DFT results

| Crystal | Case | Functional | Remark | Result |
|---|---|---|---|---|
| α-cristobalite SiO2(101) with 4.9 Si-H per nm² | etch step (*O)3SiH + HCl(g) → (*O)2SiHCl + *OH (HCl breaking the Si-O back bond), cell area 1.63 nm² | transition-state theory on HSE06-D3(BJ)//r2SCAN+rVV10 | r2SCAN+rVV10 missed its lab check on barriers | log₁₀ of the barrier-crossing rate (s⁻¹ per free site) from the gas phase at 25 °C and 1 Torr -17.1; log₁₀ of the barrier-crossing rate (s⁻¹ per free site) from the gas phase at 250 °C and 1 Torr -8.8; log₁₀ of the barrier-crossing rate (s⁻¹ per free site) from the gas phase at 600 °C and 1 Torr -4.3; log₁₀ of the surface reaction rate constant k (s⁻¹) from the adsorbed state at 25 °C -11.7; log₁₀ of the surface reaction rate constant k (s⁻¹) from the adsorbed state at 250 °C -1.8 |
| clean silicon (111) surface with a 2×2 array of adatoms | reaction Si2H6(g) → SiH3* + SiH3* (dissociative adsorption; SiH3 goes to the Si adatom and SiH3 to the Si rest atom) at an adatom and the nearest rest atom (bare Si and bare Si), 1.54 nm² supercell | transition-state theory on rev-vdW-DF2//r2SCAN+rVV10 | r2SCAN+rVV10 missed its lab check on barriers | log10 r (r in s⁻¹ per free site), from the gas phase at 1 Torr and 400 °C 0.7; log10 r (r in s⁻¹ per free site), from the gas phase at 1 Torr and 600 °C 1.1; log10 r (r in s⁻¹ per free site), from the gas phase at 1 Torr and 800 °C 1.4; log10 r (r in s⁻¹ per free site), from the gas phase at 1 Torr and 1000 °C 1.6; log10 k (s⁻¹) for barrier crossing from the adsorbed state, 400 °C 7.6; log10 k (s⁻¹) for barrier crossing from the adsorbed state, 600 °C 8.5 |